Simulation summary

clean W(110) surface, Al atom (in C2H6Al; bonded to 2 C, and to 4 W of the surface) of reacted AlMe2Cl (split into C2H6Al (on W) and Cl (on W)), 0.88 nm⁻² coverage | RPBE ΔSCF on r2SCAN+rVV10 geometries (remark: not checked against measurements; other products may be lower) | core-level Al 2p3/2 binding-energy shift (relative to Al bonded to 2 C and Cl in gaseous AlMe2Cl, after adding the adsorbate-free surface's work function): -3.34 eV
bare (0001) surface of α-Al₂O₃, surface Al atom (bonded to 3 O, and to O of the adsorbate; 0.3 Å above the adsorbate-free surface's top heavy atom) beside intact adsorbed acetylacetone (enol), 0.73 nm⁻² coverage | HSE06 ΔSCF on r2SCAN+rVV10 geometries (remark: at best metastable, as a reacted form is lower) | core-level Al 2p3/2 binding-energy shift (relative to the substrate's own line): 0.00 eV